First-principles data

| formula | system | theory | remark | equilibrium charge state over the entire bandgap of amorphous In<sub>2</sub>O<sub>3</sub> [e] |
|---|---|---|---|---|
| an O vacancy with added F near the interface of amorphous HfO2 on amorphous In2O3 | 5.4 Å into the amorphous HfO2 from interface 1 | HISS | one site in one model; shallow levels aren't counted | 1 |